Computed values

When copper zinc silicon selenide (I4̄2m, No. 121) is calculated with r²SCAN, the magnetic moment per atom is 0.00 Bohr magnetons per atom.
We ran PBE0 on AgNbMoO₆ (P2₁, No. 4) and found that its magnetic moment per atom is 0.00 Bohr magnetons per atom.
We ran r2SCAN+rVV10 on cesium dichlorobromide (Pnma, No. 62) and found that its magnetic moment per atom is 0.00 Bohr magnetons per atom.
When NaSnP (R3m, No. 160) is calculated with r²SCAN, the magnetic moment per atom is 0.00 Bohr magnetons per atom.
When Nb3As (I-4) is calculated with r²SCAN, the magnetic moment per atom is 0.00 Bohr magnetons per atom.
When Ba₃BN₂I₃ (P2₁/m, No. 11) is calculated with r2SCAN+rVV10, the magnetic moment per atom is 0.00 Bohr magnetons per atom.
When Sr₂H₂IBr (P4mm, No. 99) is calculated with r²SCAN, the magnetic moment per atom is 0.00 Bohr magnetons per atom.
We ran r²SCAN on PdAsSe (P2₁3, No. 198) and found that its magnetic moment per atom is 0.00 Bohr magnetons per atom.